a-InGaZnO4 obtained at a quenching rate of 270 K ps⁻¹, In atom (bonded to 5 O and 1 H; to 6 O without the defect; 1.93 Å from the defect) at an O vacancy holding two H (charge +2; as one H on metal and a hydroxyl; the missing O was bonded to 2 In and 2 Ga; nearest metals Ga at 1.8 Å, In at 2.0 Å, Ga at 2.4 Å, In at 2.6 Å and In at 3.7 Å)
functional: LAK on r2SCAN geometries
remark: such values missed their lab check, which had only other elements; a learned potential made the glass
indium-115 quadrupolar coupling C_Q: -138 MHz